According to WC, Cu3Ti2Ta2 (P3m1) has a N(E) within ~0.2 eV of E_F of 1.088 states/eV per atom.

According to r2SCAN meta-GGA, Pd3Ba2 (R-3m) has a N(E) within ~0.2 eV of E_F of 0.139 states/eV per atom.

At the TM level, MoTa4Zr (Amm2) shows a N(E) within ~0.2 eV of E_F of 1.337 states/eV per atom.

At the r2SCAN meta-GGA level, Au2Cu3 (R-3m) shows a N(E) within ~0.2 eV of E_F of 0.287 states/eV per atom.

At the DFT (PBEsol) level, Nb3V3RhGa (R3) shows a N(E) within ~0.2 eV of E_F of 1.214 states/eV per atom.

According to DFT (PBEsol), ZrCoZn5 (P4/mmm) (-2.4% biaxial strain in the (001) plane) has a N(E) within ~0.2 eV of E_F of 0.706 states/eV per atom, a strain energy per atom of 4.382 meV per atom and an average in-plane normal stress (+ tensile, − compressive) of -1.911 GPa.

According to DFT-LDA, ZnLi3Sc4 (P4/mmm) (lattice fixed to that of Sc4Pd3Zn) has a N(E) within ~0.2 eV of E_F of 1.281 states/eV per atom.

At the DFT (PBEsol) level, ZnCoNbSc (P4mm) shows a N(E) within ~0.2 eV of E_F of 0.796 states/eV per atom and an average v_F of 2.539 10⁵ m/s.